Calculated properties

Compound  Space group  System  Theory  Remark  Result
Si  Fd-3m  cleavage through a sheet of Bi on Si sites in the (111) plane, 1.95 Bi per nm² or 1 per 4 primitive cells of the plane, neutral cell, cut between atomic planes 2.36 Å apart  r²SCAN  -  tensile stress across the cleavage plane when rigidly opened by 2.2 Å 2.16 GPa
elemental rhodium  Fm-3m  (111) cleavage through a layer of substitutional Li on Rh sites, 4.0 Li atoms/nm² (1 per 4 primitive surface cells), charge-neutral supercell, cleaved between atomic layers 2.19 Å apart  r²SCAN  -  tensile stress across the cleavage plane when rigidly opened by 0.25 Å 26.5 GPa; tensile stress across the cleavage plane when rigidly opened by 0.45 Å 31.7 GPa; tensile stress across the cleavage plane when rigidly opened by 0.49 Å 31.9 GPa; tensile stress across the cleavage plane when rigidly opened by 0.65 Å 30.5 GPa; tensile stress across the cleavage plane when rigidly opened by 0.9 Å 25.6 GPa; tensile stress across the cleavage plane when rigidly opened by 1.4 Å 14.9 GPa
aluminium  Fm-3m  (111) cleavage through a layer of interstitial N, 3.63 N atoms/nm² (1 per 4 primitive surface cells), charge-neutral supercell, cleaved between atomic layers 2.30 Å apart  r²SCAN  -  tensile stress across the cleavage plane when rigidly opened by 0.25 Å 13.1 GPa; tensile stress across the cleavage plane when rigidly opened by 0.38 Å 14.4 GPa; tensile stress across the cleavage plane when rigidly opened by 0.45 Å 14.2 GPa; tensile stress across the cleavage plane when rigidly opened by 0.65 Å 12.2 GPa; tensile stress across the cleavage plane when rigidly opened by 0.9 Å 9.09 GPa; tensile stress across the cleavage plane when rigidly opened by 1.4 Å 4.52 GPa
cobalt metal  P6_3/mmc  (0001) cleavage through a layer of substitutional Mg on Co sites, 4.78 Mg atoms/nm² (1 per 4 primitive surface cells), charge-neutral supercell, cleaved between atomic layers 1.98 Å apart  GGA-PBEsol  -  tensile stress across the cleavage plane when rigidly opened by 0.25 Å 25.1 GPa; tensile stress across the cleavage plane when rigidly opened by 0.45 Å 31.6 GPa; tensile stress across the cleavage plane when rigidly opened by 0.55 Å 32.2 GPa; tensile stress across the cleavage plane when rigidly opened by 0.65 Å 31.7 GPa; tensile stress across the cleavage plane when rigidly opened by 0.9 Å 27.3 GPa; tensile stress across the cleavage plane when rigidly opened by 1.4 Å 16.7 GPa
copper  Fm-3m  (111) cleavage through a layer of substitutional Cr on Cu sites, 4.52 Cr atoms/nm² (1 per 4 primitive surface cells), charge-neutral supercell, cleaved between atomic layers 2.06 Å apart  r²SCAN  -  tensile stress across the cleavage plane when rigidly opened by 2.2 Å 4.14 GPa
lead monotelluride  Fm-3m  cleavage fracture on (110) planes, both surfaces Pb–Te terminated, initial interplanar distance 2.31 Å at the cleavage plane  r²SCAN  -  tensile stress across the cleavage plane when rigidly opened by 0.15 Å 2.61 GPa; tensile stress across the cleavage plane when rigidly opened by 0.3 Å 4.24 GPa; tensile stress across the cleavage plane when rigidly opened by 0.45 Å 5.12 GPa; tensile stress across the cleavage plane when rigidly opened by 0.6 Å 5.46 GPa; tensile stress across the cleavage plane when rigidly opened by 0.66 Å 5.49 GPa; tensile stress across the cleavage plane when rigidly opened by 0.8 Å 5.37 GPa
carbon  P6_3/mmc  cleavage fracture on (0001) planes, graphitic phase, cleaved between atomic planes spaced 3.33 Å apart  r2SCAN+rVV10  -  tensile stress across the cleavage plane when rigidly opened by 0.15 Å 1.45 GPa; tensile stress across the cleavage plane when rigidly opened by 0.3 Å 2.13 GPa; tensile stress across the cleavage plane when rigidly opened by 0.45 Å 2.39 GPa; tensile stress across the cleavage plane when rigidly opened by 0.52 Å 2.41 GPa; tensile stress across the cleavage plane when rigidly opened by 0.6 Å 2.40 GPa; tensile stress across the cleavage plane when rigidly opened by 0.8 Å 2.29 GPa
Ru  P63/mmc  cleavage on the (0001) plane, cut between atomic planes 2.13 Å apart  r²SCAN  -  tensile stress across the cleavage plane when rigidly opened by 1.05 Å 30.1 GPa; tensile stress across the cleavage plane when rigidly opened by 1.4 Å 21.3 GPa; tensile stress across the cleavage plane when rigidly opened by 1.9 Å 11.4 GPa; tensile stress across the cleavage plane when rigidly opened by 2.6 Å 4.12 GPa; tensile stress across the cleavage plane when rigidly opened by 3.6 Å 1.00 GPa
ruthenium monoaluminide  Pm-3m  cleavage fracture on (210) planes, split across an interplanar gap of 0.67 Å, exposing ruthenium on one face and aluminum on the opposite face  r²SCAN  r2SCAN probably overstates the clean faces' magnetism  tensile stress across the cleavage plane when rigidly opened by 0.15 Å 18.2 GPa; tensile stress across the cleavage plane when rigidly opened by 0.3 Å 29.0 GPa; tensile stress across the cleavage plane when rigidly opened by 0.45 Å 34.3 GPa; tensile stress across the cleavage plane when rigidly opened by 0.6 Å 36.0 GPa; tensile stress across the cleavage plane when rigidly opened by 0.8 Å 33.9 GPa; tensile stress across the cleavage plane when rigidly opened by 1.05 Å 29.0 GPa